Computed values

According to r2SCAN meta-GGA, ScMg3W6Si8 (space group P1) has a magnetization M of 0.00 μ_B/atom.
At the r2SCAN+rVV10 level, TmWO3(PO4) (space group Pm) (remark: 4f moments left out) shows a magnetization M of 0.00 μ_B/atom.
At the r2SCAN meta-GGA level, Sr2NiGa5Si (space group Pmmn, no. 59) shows a magnetization M of 0.00 μ_B/atom.
At the r2SCAN+rVV10 level, RhZn3As3 (space group P21/m, no. 11) (remark: the magnetic order is undecided) shows a magnetization M of 0.00 μ_B/atom.
At the r2SCAN meta-GGA level, Hf2Mo (space group C2/m) shows a magnetization M of 0.00 μ_B/atom.
At the r2SCAN+U level, SrLaFeTaO6 (space group Pc, no. 7) shows a magnetization M of 0.00 μ_B/atom.
According to r2SCAN meta-GGA, YGe3N5 (space group P212121, no. 19) has a magnetization M of 0.00 μ_B/atom.
According to r2SCAN+U, FeScRuO5 (space group C2/m, no. 12) has a magnetization M of 0.00 μ_B/atom.
At the r2SCAN+U level, ZnNi2ZrO5 (space group Cm, no. 8) shows a magnetization M of 0.00 μ_B/atom.
At the r2SCAN meta-GGA level, CuIn3Si2 (space group P-1, no. 2) shows a magnetization M of 0.00 μ_B/atom.
At the r2SCAN+rVV10 level, CuAl2SbO6 (space group P63/mcm, no. 193) shows a magnetization M of 0.00 μ_B/atom.
According to r2SCAN meta-GGA, TlCd2AuS4 (space group I4/m, no. 87) has a magnetization M of 0.00 μ_B/atom.